DFT results

| Formula | Theory | C-Si bond length within the adsorbate [Å] | Si-H bond length within the adsorbate [Å] |
|---|---|---|---|
| SiH(CH3)3_ads on platinum (111) | rev-vdW-DF2 | 1.88 | 1.50 |